Calculated properties

Compound	Symmetry	Case	Functional	Remark	Result
Pb₄Ge₃Sn	Cmm2	+3% (100) biaxial strain, out-of-plane dimension fixed	r2SCAN meta-GGA	doubtful	strain energy 14.56 meV atom⁻¹
HgZn5S5Se	P3m1	-2.4% uniaxial strain along [0001], other dimensions held	DFT-LDA	-	strain energy 5.916 meV atom⁻¹; σ (uniaxial, tension positive) -3.777 GPa
PbSi₆CGe₆	Cm	under biaxial strain of +1% in the (001) plane	GGA-PBEsol	-	strain energy 2.140 meV atom⁻¹; mean in-plane normal stress in the tension-positive convention 1.706 GPa
Pt₆AgAu	P4/mmm	under biaxial strain of -1.5% in the (001) plane	r2SCAN-L	doubtful	strain energy 4.802 meV atom⁻¹
BaNiO₂	Cmcm	+2.4% (100) biaxial strain, out-of-plane dimension fixed	rigid-ion Morse (force field)	doubtful: it relaxed to a cell whose proportions differ from the given one's by over 8%	strain energy 7.569 meV atom⁻¹; mean in-plane normal stress in the tension-positive convention 2.775 GPa
In₆AlSb₇	R3m	uniaxially strained by +1% along [0001]	PET-OMAD-S (machine-learned potential)	-	strain energy 0.722 meV atom⁻¹; σ (uniaxial, tension positive) 0.693 GPa
SiO₂	Cc	sheared by +3% between the [010] and [001] axes	PET-MAD-S 1.6 (machine-learned potential)	-	strain energy 1.236 meV atom⁻¹; tangential stress 0.844 GPa
Ba4BiO6	R-3c	-1.2% biaxial strain in the (10-10) plane	MACE-MPA-0 (machine-learned potential)	-	strain energy 2.250 meV atom⁻¹; mean in-plane normal stress in the tension-positive convention -1.550 GPa